We ran RPBE on r2SCAN+rVV10 geometries on a ferroelectric o-phase (Pca21) Hf<sub>0.5</sub>Zr<sub>0.5</sub>O<sub>2</sub> (111) layer between two grounded Ru (0001) contacts (6 cation planes thick, ordered alloy, hcp Ru strained to the oxide's in-plane lattice, abrupt single-domain model, P relative to fluorite (cubic), top Ru electrode with its interface plane replaced by Nb, P away from the top interface) (remark: not checked against measurements) and found that its ΔΦ<sub>Bn</sub> at the top interface vs. the unmodified interface is -0.78 eV. We ran RPBE on r2SCAN+rVV10 geometries on a ferroelectric o-phase (Pca21) Hf<sub>0.5</sub>Zr<sub>0.5</sub>O<sub>2</sub> (001) layer between two grounded Mo (110) contacts (8-cation-plane ordered-alloy film, bcc Mo electrodes strained to the film's in-plane lattice, abrupt monodomain model, P referenced to cubic fluorite, top electrode's interfacial plane replaced by Ru, polarization directed away from the top interface) (remark: not checked against measurements) and found that its ΔΦ<sub>Bn</sub> at the top interface vs. the unmodified interface is 0.28 eV.